DFT results

| Crystal | Space group | Case | Method | Result |
|---|---|---|---|---|
| Ti4ZrTe10 | P-3m1 | - | rev-vdW-DF2 | electronic DOS in a window of about ±0.4 eV centered on the Fermi energy 0.521 states/eV per atom |
| Mg2GeO4 | C2/m | - | hybrid DFT (HSE06) | conduction-band effective mass 0.34 m₀ |
| LiRhSi2 | P2_1/m, #11 | - | HSEsol | volume per atom 14 Å3/atom |
| AlHf2NbO8 | I-4m2, #119 | biaxially strained by -2.4% in the (001) plane | AM05 | volume per atom 12 Å3/atom |